DFT results

Calculations on a neutral Ta-on-Te antisite in ZrTaSe2Te2 [P-3m1] (24-atom cell) with r²SCAN+D3(BJ) yield an electronic density of states near the Fermi level (within about 0.4 eV) of 0.429 states/eV per atom. Calculations on a neutral nickel-on-germanium antisite defect in Ge2 Ni4 Si2 Zr3 [C2/m] (33-atom cell) with r²SCAN yield an electronic density of states near the Fermi level (within about 0.4 eV) of 0.478 states/eV per atom. With r²SCAN+SOC, we obtain for a neutral lead vacancy in La5 Pb3 Se1 [P6₃/mcm] (36-atom cell) an electronic density of states near the Fermi level (within about 0.4 eV) of 0.817 states/eV per atom. Experiment gives CoFe (Pm-3m) an ordered moment of 2.9 μB (for Fe). Calculations on B2 CoFe with PBEsol yield an electronic density of states near the Fermi level (within about 0.4 eV) of 0.875 states/eV per atom, a spin polarisation in the vicinity of the Fermi level of -64.44 % and a largest single-site spin moment (m_max) of 2.750 μ_B. Calculations on a substitutional aluminum impurity at the gallium site in Cu1 Ga1 Pd2 Sc4 [R-3m] (1 in 4) with HISS yield an electronic density of states near the Fermi level (within about 0.4 eV) of 0.453 states/eV per atom. With optPBE-vdW, we obtain for a neutral Hg-on-Sn antisite in Cu2HgSnSe3Te [Cm] (32-atom cell) an electronic density of states near the Fermi level (within about 0.4 eV) of 0.361 states/eV per atom. Calculations on a neutral Au vacancy (next to 3 Ba and 6 Mg) in Ba3Mg4Au4 [Immm] (33-atom cell) with r²SCAN yield an electronic density of states near the Fermi level (within about 0.4 eV) of 0.559 states/eV per atom. Calculations on a substitutional copper impurity at the gold site in Al3 Au2 Hf1 Pt1 Zr2 [Amm2] (1 in 8) with r²SCAN+rVV10 yield an electronic density of states near the Fermi level (within about 0.4 eV) of 0.371 states/eV per atom. Calculations on Cu4 Hf3 Si2 [P-62m] with rSCAN yield an electronic density of states near the Fermi level (within about 0.4 eV) of 0.315 states/eV per atom. With LDA, we obtain for Mo1 Se6 Ta1 W1 [Cm] an electronic density of states near the Fermi level (within about 0.4 eV) of 0.379 states/eV per atom. With rVV10, we obtain for ZrAlNb2C3 [Cm] an electronic density of states near the Fermi level (within about 0.4 eV) of 0.367 states/eV per atom. Calculations on Mo substituting for W (next to 8 Nb) in TaNb3W4 [Pmmm] (6.25% Mo) with HISS yield an electronic density of states near the Fermi level (within about 0.4 eV) of 0.625 states/eV per atom. Calculations on Al5 Ba5 Sn1 [P-6m2] with HSE06 (remark: doubtful) yield an electronic density of states near the Fermi level (within about 0.4 eV) of 0.297 states/eV per atom. Calculations on Mo1 S2 Se1 Te1 Ti1 [Pm] with vdW-DF yield an electronic density of states near the Fermi level (within about 0.4 eV) of 0.574 states/eV per atom. Calculations on a substitutional zinc impurity at the gold site in Au2 Y1 [I4/mmm] (1 in 18) with HSE06 yield an electronic density of states near the Fermi level (within about 0.4 eV) of 0.297 states/eV per atom. With HSEsol, we obtain for Na1 Se8 Ti5 [C2/m] an electronic density of states near the Fermi level (within about 0.4 eV) of 0.401 states/eV per atom. With BEEF-vdW, we obtain for Ba2 Cu6 P3 [P-62m] an electronic density of states near the Fermi level (within about 0.4 eV) of 0.232 states/eV per atom. With r²SCAN, we obtain for a substitutional lanthanum impurity at the hafnium site (site 2 of 2) in Hf2 S8 Sn1 Ta1 [P3m1] (1 in 8) an electronic density of states near the Fermi level (within about 0.4 eV) of 0.263 states/eV per atom. Calculations on a neutral bismuth-on-indium antisite defect (site 1 of 3) in Bi3 In4 [R-3] (28-atom cell) with LDA yield an electronic density of states near the Fermi level (within about 0.4 eV) of 0.500 states/eV per atom. Calculations on a neutral tellurium vacancy in Te2 Ti3 [I4/mmm] (45-atom cell) with optB86b-vdW yield an electronic density of states near the Fermi level (within about 0.4 eV) of 0.934 states/eV per atom. With PBEsol, we obtain for Co2 Fe6 Mn3 Ni4 [P-1] (remark: doubtful) an electronic density of states near the Fermi level (within about 0.4 eV) of 1.304 states/eV per atom, a spin polarisation in the vicinity of the Fermi level of -17.19 %, a largest single-site spin moment (m_max) of 1.570 μ_B and an enthalpy of mixing ΔH_mix from the R-3m end members MnFe₂Co₂ and MnFe₂Ni₂ of -4.277 meV/atom. With MS-B86bl, we obtain for a neutral zinc vacancy in Ge2 O6 Sn1 Zn1 [R3] (40-atom cell) an electronic density of states near the Fermi level (within about 0.4 eV) of 0.101 states/eV per atom. With HSE06, we obtain for a substitutional zirconium impurity at the tantalum site (8-fold site) in Mo1 Ta1 [I4/mmm] (1 in 16) an electronic density of states near the Fermi level (within about 0.4 eV) of 0.563 states/eV per atom. Calculations on As1 Ni5 [C2/m] with r²SCAN+rVV10 yield an electronic density of states near the Fermi level (within about 0.4 eV) of 1.234 states/eV per atom.